Computed values

missing O atom with S added, near the boundary of amorphous SiO2 on amorphous InGaZnO4 (model 2), 5.7 Å into the amorphous SiO2 from interface 1 by DFT-HSE06 (remark: one site in one model; this method missed its lab check) -> +1/0 CTL referenced to the VBM of amorphous InGaZnO4 0.63 eV